Calculated properties

FeMg14Y (space group Amm2) | r²SCAN | mean Bader charge (Mg) 0.31 e | mean Bader charge (Fe) -3.80 e